r2SCAN+rVV10 gives Hf3Te2(001) (P4/mnc) a work function of 4.08 eV. DFT (r2SCAN) gives NdCu2Si2(103) (I4/mmm) a work function of 4.01 eV. DFT (r2SCAN) gives the (021) surface of MoNi3 (Pmmn) (no spin) a work function of 4.89 eV. DFT (r2SCAN) gives Y4Te4S(101) (I4/m) a work function of 3.62 eV. DFT (PBEsol) predicts that Ti5Ga2(001) (Imma) has a work function of 3.78 eV. DFT (r2SCAN) gives the (110) surface of B2 YZn (Pm-3m) a work function of 3.61 eV. DFT (r2SCAN) gives the (10-11) surface of La7AcZr6N14 (R-3) a work function of 2.30 eV. r2SCAN+rVV10 gives MoS3(10-2) (P2_1/m) a work function of 4.79 eV. DFT (r2SCAN) predicts that the (0001) surface of In3Hf6N4 (P-6m2) has a work function of 3.97 eV. DFT (r2SCAN) gives Mn2P(101) (Pnma) a work function of 4.09 eV. DFT (r2SCAN) predicts that YScRu2(311) (Fm-3m) has a work function of 3.17 eV. DFT (r2SCAN) predicts that NaHf2NS2(01-12) (P-3m1) has a work function of 2.84 eV. DFT (r2SCAN) predicts that Ti2MoBe(103) (P4/mmm) has a work function of 4.19 eV. r2SCAN+rVV10 gives Ba2NiScSbO3(001) (P4/nmm) (treated as non-magnetic) a work function of 1.83 eV. DFT (r2SCAN) gives Y2Pd(001) (I4/mmm) a work function of 3.40 eV. DFT (r2SCAN) gives the (21-31) surface of Mg2Cu3Ga (R-3m) a work function of 3.83 eV.